- ScAgSrS3 (P2_1/m): r2SCAN with spin–orbit coupling valence-band spin splitting 0.00 meV, valence-band spin-splitting coefficient α 0.00 eV Å, magnitude of the conduction-band spin splitting 0.00 meV, spin-splitting strength α in the conduction band 0.00 eV Å
- SnRh3CaSi (P-6m2): DFT-r2SCAN calculated E_gap 0.00 eV
- Bi2FeF11 (Ibam): r2SCAN+U Bader volume averaged over Bi sites 14.2 Å³, Bader volume averaged over Fe sites 7.9 Å³, Bader volume averaged over F sites 14.9 Å³
- GaZrRu2 (P4/mmm): DFT-r2SCAN (remark: metallic, and in good metals electrons carry most of the heat) B/G ratio 2.38, longitudinal wave velocity 5.71 km s⁻¹, transverse wave speed c_T 2.96 km s⁻¹, v_m 3.32 km s⁻¹, Debye temperature 398 K, κ_min 1.1 W/(m K)
- VCr2Se4 (C2/m): DFT-r2SCAN magnetization M 0.00 Bohr magnetons per atom
- ScCu (Cmcm): DFT-r2SCAN interband part of Im ε(ω) at a photon energy of 0.5 eV 93, interband part of Im ε(ω) at a photon energy of 0.75 eV 64, interband part of Im ε(ω) at a photon energy of 1 eV 36, interband part of Im ε(ω) at a photon energy of 1.25 eV 34, interband part of Im ε(ω) at a photon energy of 1.5 eV 21, interband part of Im ε(ω) at a photon energy of 2 eV 10
- Zn2MgS3 (Imm2): GW (G₀W₀@r2SCAN) calculated E_gap 4.23 eV
- Mn3O2F4 (P4_2/mnm): r2SCAN+U modulus of elasticity in shear 40.0 GPa, Young's modulus of elasticity 106 GPa, Poisson coefficient 0.33, crystal density 4.25 g/cc, bulk modulus 97.6 GPa, universal anisotropic index 4.0